First-principles data

formula & symmetry & system & method & remark & work function [eV] \\
\hline
Ca3MgIn4 & P4/mmm & (110) surface, 13.1 Å film & r²SCAN & doubtful: the cell's symmetry or starting geometry may have kept it from a lower structure & 3.4 \\
Sr2Pd2Ga(100) surface & C2/c & d_slab = 9.8 Å & GGA-PBEsol & - & 2.7 \\